Calculations on ZrHfCrSe (space group Pmma) (2 + 2 superlattice) with HSE06 hybrid DFT yield an energy of formation of -0.46 eV per atom. Calculations on Fe₂Ni₅Pd₅ (space group Pmma, orthorhombic) (superlattice with a 2 + 2 repeat) with PET-OMat-S (machine-learned potential) yield an energy of formation of -0.05 eV per atom. Calculations on a two-dimensional crystal of Mg₂Ga₂S₅ with MACE-MPA-0 (machine-learned potential) (remark: doubtful: it includes the strain energy of another functional's geometry) yield an energy of formation of -1.01 eV per atom. Calculations on Mg₂RuIrZn₂ (space group Cm, monoclinic) (superlattice with a 2 + 2 repeat) with PET-OMat-S (machine-learned potential) yield an energy of formation of -0.15 eV per atom. Calculations on CsKAu₂Cl₈ (space group C2, monoclinic) (superlattice with a 1 + 1 repeat) with PET-OMAD-S+D3(BJ) (machine-learned potential) yield an energy of formation of -1.04 eV per atom. With DFT (PBEsol), we obtain for Cd₂MgSe₂Te (space group Imm2, orthorhombic) an energy of formation of -0.67 eV per atom. Calculations on YAgTe2 (space group P-3m1) with PET-OMat-S (machine-learned potential) yield an energy of formation of -0.92 eV per atom. With DFT (PBEsol), we obtain for RuSiTe₄ (space group Pca2₁, orthorhombic) (superlattice with a 2 + 2 repeat) an energy of formation of -0.08 eV per atom. With r2SCAN meta-GGA, we obtain for ZnSiAsP (space group P-4) (2 + 2 superlattice) an energy of formation of -0.33 eV per atom. With TM, we obtain for NbAsP (space group P2/m, monoclinic) (superlattice with a 1 + 1 repeat) an energy of formation of -0.69 eV per atom. With PET-OMat-S (machine-learned potential), we obtain for Pu2Ir3Rh3B4 (space group P6/mmm) (1 + 1 superlattice) an energy of formation of -0.58 eV per atom. Calculations on MgCdTe₂ (space group C2/m, monoclinic) with MACE-MPA-0 (machine-learned potential) yield an energy of formation of -0.55 eV per atom. Calculations on CaAu₂Sn₂ (space group C2/m, monoclinic) with r2SCAN+D3(BJ) yield an energy of formation of -0.51 eV per atom. With r2SCAN meta-GGA, we obtain for La₄PTeSe₂ (space group P2/m, monoclinic) an energy of formation of -2.08 eV per atom. Calculations on AgAu2InBi2 (space group P-4m2) with PBEsol+D3 yield an energy of formation of 0.02 eV per atom. With DFT (PBEsol), we obtain for YGaGe (space group P2/c) (2 + 2 superlattice) an energy of formation of -0.63 eV per atom. Calculations on Zr₄Mn (space group I4/m, tetragonal) with r2SCAN meta-GGA yield an energy of formation of 0.05 eV per atom. Calculations on NbMoAs₄ (space group P2/c, monoclinic) (superlattice with a 2 + 2 repeat) with DFT (PBEsol) yield an energy of formation of -0.44 eV per atom. With DFT-LDA, we obtain for Sr2SiGeO6 (space group P4/mmm) (1 + 1 superlattice) an energy of formation of -2.89 eV per atom. Calculations on TaNbAl₆ (space group P4/mmm, tetragonal) (superlattice with a 1 + 1 repeat) with PET-OMAD-S (machine-learned potential) yield an energy of formation of -0.37 eV per atom. Calculations on RuSb (space group Pnma) with DFT (PBEsol) yield an energy of formation of -0.11 eV per atom. Calculations on BaCaAu₆Ga₂ (space group P4mm, tetragonal) (superlattice with a 1 + 1 repeat) with OFR2 (remark: doubtful: it includes the strain energy of another functional's geometry) yield an energy of formation of -0.53 eV per atom. With DFT (PBEsol), we obtain for Pt₂Ge₂TeSe (space group P2₁, monoclinic) (superlattice with a 4 + 4 repeat) an energy of formation of -0.52 eV per atom. With r2SCAN+D3(BJ)-ATM, we obtain for Pt₃Cu₂ (space group R3̄m, rhombohedral) an energy of formation of -0.05 eV per atom. Calculations on V₂Fe (space group I4/mmm, tetragonal) with SevenNet-0 (machine-learned potential) yield an energy of formation of -0.21 eV per atom. Calculations on Co2Zn2SnGe (space group Cm) (2 + 2 superlattice) with rMS-RPBEl (remark: doubtful: it includes the strain energy of another functional's geometry) yield an energy of formation of -0.05 eV per atom. Calculations on Rh₄Co₂Al₃Pt₃ (space group Cmmm, orthorhombic) (superlattice with a 2 + 2 repeat) with DFT (PBEsol) yield an energy of formation of -0.40 eV per atom. With TM, we obtain for V₃Mo₃RhGa (space group R3̄, rhombohedral) (superlattice with a 2 + 2 repeat) an energy of formation of -0.20 eV per atom. Calculations on ZrTiTe₂ (space group P6̄m2, hexagonal) (superlattice with a 3 + 3 repeat) with r2SCAN meta-GGA yield an energy of formation of -0.88 eV per atom. Calculations on MgYCuAsP (space group P3m1, trigonal) (superlattice with a 2 + 2 repeat) with PET-OMAD-S (machine-learned potential) yield an energy of formation of -0.89 eV per atom. Calculations on Y₃HfO (space group Pm3̄m, cubic) with DFT (PBEsol) yield an energy of formation of -1.12 eV per atom. Calculations on Cd₂HfAlPd₄ (space group P4/nmm, tetragonal) (superlattice with a 2 + 2 repeat) with vdW-DF2 (remark: doubtful: it includes the strain energy of another functional's geometry) yield an energy of formation of -0.45 eV per atom.